rev-vdW-DF2 gives a single Hf-for-Ir substitution 3.5 Å under the terminating Si plane of IrSi(011) (axes b < a < c) (remark: this method missed its lab check on pure metals; a whole plane shifted sideways, so it may depend on the slab's size) an energy to replace one iridium atom with hafnium using the elemental solids as reservoirs of -0.02 eV.
r2SCAN meta-GGA gives gadolinium-doped wurtzite GaN (8.33% of cation sites) ((0001) film at -2% biaxial strain, one quasi-random Ga44Gd4N48 cell) (remark: not checked against measurements) a stiffened longitudinal acoustic velocity along c of 7.54 km/s.
ωB97M-V/SMD//B3LYP-D4 gives the aqueous reaction H2O2 + [Si(OH)3(OGa(OH)3)]⁻ → [Ga(OH)3(OOH)]⁻ + Si(OH)4 (undissociated molecules at 1 mol/L in pure water, no explicit solvent) (remark: checked against only a few measurements) a free energy of reaction ΔG$_{r}$ (T = 25 °C) of 21.3 kJ/mol and a ΔE$_{rxn}$ (electronic) of 36.8 kJ/mol.
LAK + Boltzmann transport with a constant mean free path gives BaAg2Ge2 (space group I4/mmm) (r2SCAN structure) (remark: not checked against measurements) a transverse orbital magnetoresistance Δρ/ρ at Bλ = 100 T nm (averaged over three axes) of 0.62 %, a transverse orbital magnetoresistance Δρ/ρ at Bλ = 1000 T nm (averaged over three axes) of 25 %, an ordinary (orbital) longitudinal magnetoresistance averaged over three axes at a field–mean-free-path product of 100 T nm of 0.26 % and an ordinary (orbital) longitudinal magnetoresistance averaged over three axes at a field–mean-free-path product of 1000 T nm of 10 %.
HSE06 on r2SCAN geometries predicts that an O atom (bonded to 2 In and 1 Zn; 3.02 Å from the defect) at an O vacancy holding two H (charge +2; as one H on metal and a hydroxyl; the missing O was bonded to 4 In and 1 Zn; nearest metals Zn at 2.0 Å, In at 2.3 Å, In at 2.6 Å, In at 2.7 Å and In at 2.8 Å) in amorphous InZnO_x (In/Zn = 5/1) (remark: such values missed their lab check; a learned potential made the glass) has a C_Q(¹⁷O) of 5.18 MHz.
DFT-LDA predicts that gallium-doped wurtzite Al$_{0.75}$Sc$_{0.25}$N (8.33% of cation sites) ((0001) film at 0% biaxial strain, one quasi-random Al32Sc12Ga4N48 cell, lowest unconstrained path found for polarization reversal in 48 formula units) (remark: not checked against measurements) has a polarisation switching barrier of 76.1 meV per formula unit.
CCSD(T)//ωB97X-D3(BJ) gives MoF$_{5}$ → MoF$_{4}$ + F (gas phase) (remark: not checked against measurements; some of this molecule's thresholds have a large triples correction) a ΔE$_{diss}$(0 K) of 4.02 eV.
PBEsol + a Boltzmann size-effect model predicts that purple plague (Al$_{2}$Au) (space group Fm-3m, #225) (averaged over orientations, single crystal with fully diffuse surfaces) (remark: not checked against measurements; its bulk resistivity comes from a calculation that missed its lab check) has a thin-film resistivity at 295 K and 5 nm thickness of 15.0 micro-ohm cm, a thin-film resistivity at 295 K and 10 nm thickness of 10.6 micro-ohm cm, a thin-film resistivity at 295 K and 20 nm thickness of 8.19 micro-ohm cm and a thin-film resistivity at 295 K and 50 nm thickness of 6.66 micro-ohm cm.
rev-vdW-DF2 gives breakdown of CH$_{3}$NH$_{2}$ already adsorbed on Al/Sc-terminated Al$_{3}$Sc(111) into CH$_{3}$* and NH$_{2}$* a TS C···N distance (bond cleavage) of 2.09 Å, a magnitude of the TS imaginary frequency with the slab atoms held fixed of 487 cm⁻¹, a net charge on the adsorbate at the saddle point (Bader partitioning) of -0.59 e and a zero-point energy correction to the forward activation energy of -0.18 eV.
a collision-limit estimate on ωB97M(2)//PBE0-D3(BJ) gives the gas-phase reaction [Lu(OtBu)3]2 → 2 Lu(OtBu)3 (remark: not checked against measurements) a log10(k∞,max/s⁻¹) at 200 °C of -13.2, a log10(k∞,max/s⁻¹) at 300 °C of -6.7 and a log10(k∞,max/s⁻¹) at 400 °C of -2.2.
RPBE on rescaled PBEsol geometries gives the close-packed steps (A and B in turn) on the (0001) surface of Ru (space group P6$_{3}$/mmc, #194) (unreconstructed, one layer high, from the vicinal (01-14) surface with terraces 4.7 Å wide, mean of two alternating steps) (remark: the same calculation in r2SCAN+rVV10 missed its lab check) an energy to form one repeat length of step edge of 528 meV and a step energy per unit length of 193.6 meV/Å.
rev-vdW-DF2//r2SCAN+rVV10 gives the reaction pyridine → C5H4N* + H* (by C-H scission, on the surface's metal atoms) on bare TiN(100) (1.16 nm² cell) (remark: not checked against measurements; its electronic state is in doubt) a ΔE, separated reactants → adsorbed products of -0.35 eV.
r2SCAN+rVV10 gives the reaction Si-H + H2O → Si-OH + H2 of one molecule with one Si-H bond in hydrogenated amorphous silicon carbonitride (SiCN:H) with 21% H (modelled as Si46N32C26H28) (at one 1.49 Å bond picked for a low transition state and for a low product, with the attacked Si bonded to 1 H and 3 N, and the leaving H to 1 Si, at the transition state) (remark: the glass is a bond-switching model) a net atomic charge on the attacked Si (Bader) of 3.06 e, an AIM charge on the departing hydrogen atom of -0.59 e, a Bader charge on the O atom of the molecule of -1.37 e and a Bader charge on the transferred H atom of 0.53 e.
DD-r2SCAN gives calcium substituting for hafnium in monoclinic HfO$_{2}$ (net spin 1 μB at charge -1 and 0 μB at charge -2) (remark: one charge is never the lowest (negative U); the host also self-traps holes; from an extrapolated curve; such barriers missed their lab check, and real ones can be far lower) a hole capture barrier E$_{b}$ (classical, CCD, initial charge state q = -2) of 0.01 eV and a Marcus activation energy for hole capture by the defect in charge state -2 of 0.00 eV.
transition-state theory on HSE06-D3(BJ)//r2SCAN+rVV10 predicts that the reaction N-H* + SiHCl3 → N-SiHCl2* + HCl on amorphous Si$_{2}$N$_{2}$O surface model with NH$_{2}$, OH and NH groups at respective areal densities of 1.7, 3.4 and 3.4 nm⁻² (1.18 nm² cell, gas at 10 Pa) (remark: r2SCAN+rVV10 missed its lab check on sticking probabilities; includes a surface proton's move; its edge-sharing tetrahedra may be unusually reactive; one patch of a glass that a learned potential made; the product isn't quite the equation's; the slab has a lower form; with estimated vibrations) has a log10 of the site-normalized net reaction rate in s⁻¹ at 150 °C, with competing channels neglected of -0.5, a log10 of the site-normalized net reaction rate in s⁻¹ at 250 °C, with competing channels neglected of -0.5, a log10 of the site-normalized net reaction rate in s⁻¹ at 350 °C, with competing channels neglected of -0.5 and a log10 of the site-normalized net reaction rate in s⁻¹ at 450 °C, with competing channels neglected of -0.5.
RPBE//rev-vdW-DF2 gives adsorbed AlHF$_{2}$ on Mo(110) (remark: the same calculation in rev-vdW-DF2 missed its lab check on binding energies; a bond is so stretched that an adsorbate may be little more than its pieces) an adsorption Gibbs free energy ΔG$_{ads}$(T, p) at T = 200 °C and p = 10 Pa, harmonic approximation of -0.66 eV, an adsorption Gibbs free energy ΔG$_{ads}$(T, p) at T = 300 °C and p = 10 Pa, harmonic approximation of -0.41 eV and an adsorption Gibbs free energy ΔG$_{ads}$(T, p) at T = 400 °C and p = 10 Pa, harmonic approximation of -0.17 eV.
DFT (PBEsol) predicts that RuY$_{3}$ (space group Pnma, #62) (r2SCAN structure, axes c < a < b) has a ballistic conductance per unit area across the (001) plane of 0.218 ×10¹⁵ S/m², a ballistic conductance per unit area across the (100) plane of 0.187 ×10¹⁵ S/m², a ballistic conductance per unit area across the (010) plane of 0.224 ×10¹⁵ S/m², a ballistic conductance per unit area across the (110) plane of 0.204 ×10¹⁵ S/m², a ballistic conductance per unit area across the (101) plane of 0.206 ×10¹⁵ S/m² and a ballistic conductance per unit area across the (011) plane of 0.221 ×10¹⁵ S/m².
HSE06 hybrid DFT predicts that SH-for-Te substitution in a suspended 2H-MoTe$_{2}$ monolayer (remark: such values missed their lab check) has a transition level ε(0/+1) measured from the VBM of 0.81 eV, a transition level ε(0/+1) measured down from the CBM of 0.76 eV, an absolute (+1/0) transition level (vacuum level = 0) of -4.41 eV, a transition level ε(-1/0) measured from the VBM of 1.34 eV, a transition level ε(-1/0) measured down from the CBM of 0.23 eV and an absolute (0/-1) transition level (vacuum level = 0) of -3.88 eV.
r2SCAN on HSE06 geometries predicts that hydrogen in an interstitial position neighboring tin substituting for silicon in quartz (SiO$_{2}$) (space group P3$_{2}$21, #154) (charge 0, spin 1/2, about C1 symmetry, nucleus: O with 1 Si at 1.59 Å and 1 Sn at 1.94 Å, 1.94 Å from the atom with the most spin) (remark: in a test radical the isotropic part was over 25% off the all-electron value) has a Fermi contact hyperfine coupling a$_{iso}$ of ¹⁷O of -96.1 MHz and an anisotropic ¹⁷O hyperfine coupling constant b (A∥ = a + 2b) of -18.6 MHz.
r2SCAN meta-GGA predicts that interstitial H in amorphous InGaZnO4 of low density (4.75 g/cm³) (mean over O sites bonded to 2 In + 1 Zn) (remark: a learned potential made the glass; not checked against measurements) has an E − ⟨E⟩ over O sites at q = +1 of -0.25 eV.
HSE06-D3(BJ)//r2SCAN+rVV10 predicts that the reaction H(g) + Cl* → HCl(g) (abstraction by a radical) at a surface Si atom on Cl-covered Si(001)-2×1, strained by −1.5% in its plane (2.29 nm² cell) (remark: not checked against measurements) has an adsorption energy prior to reaction, negative for binding of -0.02 eV, a ΔE$_{rxn}$ from the separated reactants to the separated products of -0.33 eV, an energy of the adsorbed products relative to the separated reactants, before desorption of -0.59 eV and an E$_{des}$ (product) of 0.26 eV.
CCSD(T)//ωB97X-D3(BJ) gives the electron-induced dipolar dissociation of gaseous GeFCl$_{2}$ into F⁻ and GeCl$_{2}$⁺ (remark: not checked against measurements) a thermodynamic threshold energy at 0 K of 9.99 eV.
rev-vdW-DF2 gives solid Zr(C15H28N3)(hmds)(NMe2)2 (C15H28N3 has SMILES CN(C)C(=NC1CCCCC1)[N-]C1CCCCC1) (molecular crystal, space group P-1, 2 formula units per primitive cell) an average Zr-N bond distance of 2.175 Å, a min. intermol. H-H dist. of 2.09 Å, a shortest intermolecular C···H distance of 2.80 Å and a min. intermol. C-C dist. of 3.64 Å.
RPBE on rescaled PBEsol geometries predicts that a free-standing 1.27 nm thick (100) film of AlCo (space group Pm-3m, #221) (9 atomic layers, both faces Al-terminated) has a density of states at the Fermi level of 0.403 states/(eV atom).
r2SCAN meta-GGA gives the Ni vacancy on Ni/Si-terminated δ-Ni2Si(101) (ideal cut, lowest-energy termination) (remark: this method missed its lab check on pure metals' adatoms) a migration barrier along [010] of 0.89 eV, an activation energy for diffusion along [010] (formation + migration), stoichiometric crystal at 300 °C of 1.23 eV, a migration barrier perpendicular to [010] of 1.70 eV and an effective diffusion barrier across [010], formation energy plus migration barrier, stoichiometric crystal at 300 °C of 2.05 eV.
r2SCAN-D4//ωB97X-D3(BJ) gives the gas-phase dissociation InMe2(AsH3) → InMe(AsH3) + CH3 (remark: not checked against measurements) a ΔE$_{diss}$(0 K) of 1.14 eV.
rev-vdW-DF2 predicts that CH$_{2}$CHCH$_{2}$ adsorbed on Si-terminated PtSi(011) (axes b < a < c) has a nearest surface Si distance from adsorbate C of 1.90 Å, a nearest surface Pt distance from adsorbate C of 2.35 Å, a max. C-H bond length (adsorbate) of 1.10 Å and a C–C bond length in the adsorbate of 1.52 Å.
transition-state theory on rev-vdW-DF2//r2SCAN+rVV10 predicts that the reaction Si(nPr)Cl3 → SiC3H7* + Cl* + Cl* + Cl* (Si(nPr)Cl3 = trichloro(propyl)silane) on bare W(110) (1.13 nm² cell, gas at 10 Pa) (remark: this method missed its lab check on sticking probabilities; a higher saddle may lie on the way; an approximate top, which may be no true saddle; with estimated vibrations) has an Arrhenius activation energy of the reaction from the adsorbed state at 250 °C of 0.21 eV, a log10 of the first-order rate constant for reaction of the adsorbed species, in s⁻¹, at 250 °C of 10.2, a log10 of the rate constant of the reverse reaction in s⁻¹ at 250 °C of -30.7 and a lg of the reactive collision probability at the surface at 250 °C of -0.5.
ωB97X-D3(BJ) predicts that gaseous Rh(hfac)(C2H4)⁻ (doublet, anion of: (ethylene)(hexafluoroacetylacetonato)rhodium) has a shortest centre–ligand Rh–O bond distance of 2.162 Å, a max. central atom-ligand distance d(Rh-O) of 2.231 Å, a distance from central Rh to ligand C of 2.051 Å, a smallest C2H4-Rh-O angle of 118 degrees, a largest C2H4-Rh-O angle of 156 degrees and a bond angle ∠(O–Rh–O) of 85 degrees.
CCSD(T)//PBE0-D3(BJ) gives the gas-phase reaction Mg(acac)2(NH2Me) → Mg(acac)2 + MeNH2 (acac: acetylacetonato) (remark: not checked against measurements) a bond dissociation energy at 298 K (as an enthalpy) of 62.8 kJ/mol.
r2SCAN + Boltzmann transport with a constant mean free path predicts that Cu$_{2}$LaGe$_{2}$ (space group I4/mmm, #139) (r2SCAN structure) (remark: this method missed its lab check) has an initial slope dρ_H/dB of the ordinary Hall resistivity for B ∥ a at 295 K (negative if electron-like) of 4.63 ×10⁻¹⁰ m³/C, a low-field ordinary Hall coefficient R$_{H}$ at 295 K for B ∥ c of 1.32 ×10⁻¹⁰ m³/C and a direction-averaged initial slope dρ_H/dB of the ordinary Hall resistivity at 295 K (negative if electron-like) of 3.53 ×10⁻¹⁰ m³/C.
r2SCAN+rVV10 gives a Hf atom (in Cl3Hf; bonded to 3 Cl, and to 3 S of the surface) of the adsorbed product of the step S-H* + HfCl4 → S-HfCl3* + HCl on zinc-blende ZnS(110), with one H2S for each top Zn, a third of them split into SH and H (coverage 0.82 per nm²) (remark: the surface is metastable, as it has a lower form; the product may have lower forms) a minimum Hf–Cl bond length of 2.35 Å, a largest bonded Hf–Cl distance of 2.39 Å, a shortest Hf(adsorbate)–S(surface) bond length of 2.65 Å, a distance from Hf to the farthest surface S atom bonded to it of 2.77 Å and a Δz above the uppermost heavy atom of the adsorbate-free surface of 0.8 Å.